Simulation summary

According to r²SCAN+rVV10, cubic Sr3MgO (Pm-3m, No. 221) has a mass per unit volume of 3.42 g/cm3, an energy relative to competing phases of 68 meV per atom, an atomisation energy per atom of 3.28 eV/atom and a density of states at the Fermi level of 0.72 per eV per atom.
At the DFT-r2SCAN level, trigonal Sr2LaAlGe2O9 (P3m1, No. 156) shows a mass per unit volume of 6.35 g/cm3, an energy relative to competing phases of 44 meV per atom and an atomisation energy per atom of 5.81 eV/atom.
According to r²SCAN+rVV10, NaMo3Tc3Te3Se5 (R3) has a mass per unit volume of 6.89 g/cm3, an energy relative to competing phases of 23 meV per atom and an atomisation energy per atom of 4.59 eV/atom.
According to DFT-r2SCAN, BiMoN3 (R3c) has a mass per unit volume of 8.66 g/cm3, an energy relative to competing phases of 408 meV per atom and an atomisation energy per atom of 4.30 eV/atom.
At the DFT-r2SCAN level, tetragonal PdCu3Be4 (I4/mmm, No. 139) shows a mass per unit volume of 6.90 g/cm3, an energy relative to competing phases of 17 meV per atom, an atomisation energy per atom of 4.08 eV/atom and a density of states at the Fermi level of 0.27 per eV per atom.
According to DFT-HSE06, monoclinic W7MoTe16 (Pm, No. 6) has a mass per unit volume of 8.27 g/cm3 and an energy relative to competing phases of -1 meV per atom.
At the r²SCAN+U level, TlFeOF2 (P4/mmm) shows a mass per unit volume of 7.67 g/cm3 and an energy relative to competing phases of 124 meV per atom.
At the DFT-r2SCAN level, monoclinic Gd4Al4O11 (Pm, No. 6) shows a mass per unit volume of 7.36 g/cm3, an energy relative to competing phases of 75 meV per atom and an atomisation energy per atom of 6.65 eV/atom.
According to r²SCAN+rVV10, Nb3TeIBr3Cl3 (Cm) has a mass per unit volume of 4.91 g/cm3, an energy relative to competing phases of 41 meV per atom and an atomisation energy per atom of 4.15 eV/atom.
At the DFT-r2SCAN level, tetragonal Cu3Sn (I4/mmm, No. 139) shows a mass per unit volume of 9.17 g/cm3, an energy relative to competing phases of 68 meV per atom, an atomisation energy per atom of 3.67 eV/atom and a density of states at the Fermi level of 0.22 per eV per atom. As measured, Cu3Sn (orthorhombic Cu3Ti type, Pmmn) has a density of 8.9 g/cm³.
According to DFT-r2SCAN, triclinic LiNi7O8 (P-1, No. 2) has a mass per unit volume of 6.41 g/cm3, an energy relative to competing phases of 14 meV per atom, an atomisation energy per atom of 4.81 eV/atom and a density of states at the Fermi level of 0.38 per eV per atom.
At the DFT-r2SCAN level, Ti5O4N3 (C2/m) shows a mass per unit volume of 4.59 g/cm3, an energy relative to competing phases of 52 meV per atom, an atomisation energy per atom of 6.68 eV/atom and a density of states at the Fermi level of 0.30 per eV per atom.
According to DFT-r2SCAN, orthorhombic SmTiN2 (Pmmn, No. 59) has a mass per unit volume of 7.21 g/cm3, an energy relative to competing phases of 96 meV per atom and a density of states at the Fermi level of 0.43 per eV per atom.
According to DFT-r2SCAN, Si2ON2 (Pbcn) has a mass per unit volume of 2.80 g/cm3, an energy relative to competing phases of -23 meV per atom and an atomisation energy per atom of 6.18 eV/atom. As measured, Si2ON2 (Cmc21) has a density of 2.8 g/cm³ (theoretical (fully dense) density).
According to r²SCAN+rVV10, orthorhombic Zn2BeSe3 (Cmc21, No. 36) has a mass per unit volume of 5.09 g/cm3, an energy relative to competing phases of 10 meV per atom and an atomisation energy per atom of 3.42 eV/atom.
According to r²SCAN+rVV10, Ba11InSb2As7 (Iba2) has a mass per unit volume of 5.44 g/cm3 and an energy relative to competing phases of -4 meV per atom.